Computed values

LaNbS4 in I41/a by optB88-vdW -> mean atomic volume 25.1 Å^3/atom
monoclinic Ba₄SbI₂Cl₃ in Cm by PBEsol0+SOC -> calculated energy band gap 2.46 eV